We ran PBEsol on the molybdenum (110) surface with a quarter of its top-layer atoms replaced by indium (remark: the added element's arrangement is assumed) and found that its electron work function is 4.61 eV. When the (111) AlCu surface in C2/m, no. 12 (outer planes as cut: AlCu/Cu/Al2/Cu2 at depths of 0.0/0.3/1.1/1.4 Å, axes: 12.1 × 4.1 × 6.9 Å) is calculated with optB88-vdW//rev-vdW-DF2 (remark: not checked against measurements), the electron work function is 4.62 eV. We ran optB88-vdW//rev-vdW-DF2 on the (213) Al3V surface in I4/mmm, no. 139 (outer planes as cut: Al/Al/V/Al at depths of 0.0/0.4/0.7/1.1 Å, axes: 3.8 × 3.8 × 8.3 Å) (remark: not checked against measurements) and found that its electron work function is 4.30 eV. When CoSi2(111) without adsorbates, its outer trilayer consisting of one Co plane between two Si planes is calculated with PBEsol on r2SCAN+rVV10 geometries, the electron work function is 5.20 eV.